Within DFT-LDA, 1T-S₂Ta is found to have a density of states within about 0.2 eV of the Fermi level of 0.452 states/eV per atom and a mean Fermi velocity of 5.792 10⁵ m/s.
Ga₄La₄SSe (C2/m) was studied in r²SCAN+rVV10, where its density of states within about 0.2 eV of the Fermi level equals 0.324 states/eV per atom.
Within DFT-LDA, ScHfNi (P4/nmm) (on the lattice of YHfNi) is found to have a density of states within about 0.2 eV of the Fermi level of 1.083 states/eV per atom.
C₂PSnTa₄ (P6̄m2) was studied in optB88-vdW, where its density of states within about 0.2 eV of the Fermi level equals 0.401 states/eV per atom.